DFT results

Calculations on MgSnSiO5 (space group Amm2) (+2.4% [001] uniaxial strain) with DFT (r2SCAN) yield a volume of 11.2 Å³/atom.
Calculations on CsTlP2S6 (space group Imm2) (-2.4% equibiaxial strain in (100)) with DFT (PBEsol) yield a volume of 25.8 Å³/atom.